1. the reaction cyclo[CH(SiCl2)CHCHCHCH]* → cyclo[CH(SiCl)CHCHCHCH]* + Cl* on Ni/Si-terminated NiSi(010) (axes b < a < c): RPBE//rev-vdW-DF2 (remark: the saddle has no imaginary mode on a rigid slab) activation barrier from the adsorbed reactant 0.45 eV
2. wurtzite Al0.75Sc0.25N with Ca on 4.17% of the cation sites and O on 4.17% of the anion sites, stress-free, one quasi-random Al34Sc12Ca2N46O2 cell: r²SCAN (remark: the same calculation in HSE06 missed its lab check) calculated band gap (counting any defect levels) 3.52 eV
3. 4H-silicon carbide, H at an interstitial site (H_i), 4H polytype, charge +1, Cs symmetry, local vibrational mode: the highest of 3, mainly a stretch of C-H: PBEsol at r2SCAN's lattice harmonic wavenumber 2597 cm-1
4. α-cristobalite SiO2(101) with 4.9 single silanols per nm², reaction O-SiMe2(NMe2)* + H → O-SiMe2* + HNMe2 (ligand's removal by a hydrogen atom; following O-H* + SiMe2(NMe2)2 → O-SiMe2(NMe2)* + HNMe2; the grafted Si is bonded to one O of the surface), 1.63 nm² cell: r2SCAN+rVV10 (remark: the saddle covers only part of the step) zero-point correction to the activation barrier (from the adsorbed state) 0.09 eV, zero-point correction to the transition-state energy (relative to the separated reactants) 0.12 eV
5. two-atom system of uncharged Li and W in free space, for the lowest-energy unrestricted determinant found: scalar-relativistic r2SCAN net number of unpaired spins (0.9 Å apart) 1, net number of unpaired spins (1 Å apart) 1, net number of unpaired spins (1.1 Å apart) 1, net number of unpaired spins (1.2 Å apart) 1, net number of unpaired spins (1.3 Å apart) 1, net number of unpaired spins (1.4 Å apart) 1
6. LuGa3 in Pm-3m, geometry optimized at the r²SCAN level: PBEsol mean Fermi velocity 9.89 ×10⁵ m/s
7. chlorinated monoclinic HfO2(-111), with 2.3 terminal Cl and 6.9 bridging Cl per nm², etch step *HfCl2 + *O + HF(g) + H2O(g) → *HfCl2-F + *O-H + H2O(g) (HF splitting its H-F bond over HfCl2 and O, with H2O as the proton's relay), at a site where one Hf atom starts bonded to O at 1.98, O at 2.03, O at 2.06, O at 2.17, O at 2.31, Cl at 2.42, Cl at 2.73 Å, 1.31 nm² cell: HSE06-D3(BJ)//r2SCAN+rVV10 (remark: not checked against measurements; includes the strain of a crowded layer) co-adsorption energy of both molecules before reaction (negative if bound) -0.82 eV, reaction energy (from the separated reactants to the separated products) 1.11 eV, reaction energy (from the separated reactants to the separated products, at the best site found) -1.02 eV, reaction energy (from the separated reactants to the adsorbed products, before desorption) 0.41 eV
8. Si30C10O55H30 model of organosilicate glass (SiCOH) with a methyl-to-silicon ratio of 1:3, reaction Si-O + H2O → Si-OH + H-O of one molecule with one Si-O bond, pristine network before the molecule arrives, at one representative 1.6 Å bond from the attacked Si in its SiO4 unit to the leaving O, which bridges 2 Si at 145°: r2SCAN+rVV10 (remark: the glass is a bond-switching model) Bader charge of the attacked Si 3.27 e, Bader charge of the leaving O -1.63 e
9. rhombohedral BTO, H at an interstitial site (H_i): r²SCAN Bader charge of the H atom (defect charge +1) 0.53 e
10. molybdenum disilicide in I4/mmm, free-standing (001) nanofilm (thickness 0.78 nm), atomic layers: 6, termination: Si on Mo (both surfaces), as-cut outer layer spacing: 1.29 Å, adsorbate: O (ordered, top surface), coverage: 9.7 atoms/nm²: r²SCAN (remark: partly reconstructed from the ideal cut) height of O above the film's highest atom 0.73 Å, shortest distance from adsorbed O to Si 1.72 Å
11. amorphous SiOₓ (x = 1.5) containing one interstitial Al atom, cell average, taking the minimum-energy configuration from each cell: r2SCAN+rVV10 on r2SCAN geometries (remark: not checked against measurements; the glass is a bond-switching model; inside a band) transition level above valence band (+3/+1) -0.39 eV
12. one Cl atom replacing one O atom in amorphous In-Ga-Zn oxide (In:Ga:Zn atomic ratio 2:3:1): HSE06 (remark: a learned potential made the glass; not checked against measurements; some of its traps are shallow in r2SCAN, and may ionise in a larger cell) standard deviation over sites of the transition level (+1/-1) 0.41 eV
13. amorphous InGaZnO4 (cooled at 270 K/ps), In atom (bonded to 6 O at 2.17 to 2.32 Å), defect-free, quenched sample 8: HSE06 on r2SCAN geometries (remark: such values missed their lab check, which had only other elements; a learned potential made the glass) quadrupole coupling C_Q of ¹¹⁵In -205 MHz
14. corundum-type gallium(III) oxide, Ga-site As (As_Ga), defect charge q = 0, orientation-averaged: r2SCAN + T-matrix and Boltzmann transport (remark: this method missed its lab check; may not be converged in the phonon mesh) threshold defect concentration (lowering the lattice thermal conductivity at 300 K by 10%) 6.2e+19 cm⁻³
15. one Ne atom on free-standing monolayer h-BN with a divacancy: r2SCAN+rVV10 (remark: bonds of the sheet break open) zero-point correction to the energy relative to the free gas (at the transition state for passing through) 0.033 eV
16. CHCC⁺ + CH⁻ channel in the electron-impact ion-pair dissociation of gas-phase C4H2, parent molecule: butadiyne: CCSD(T)//ωB97X-D3(BJ) (remark: not checked against measurements) thermochemical threshold energy at 0 K 16.58 eV